{"compound": "Cd3BeS3Se", "space_group": "R3m", "system": "+3% shear strain between [1-100] and [11-20]", "method": "HSE06@PBE", "calculated direct band gap [eV]": 2.349}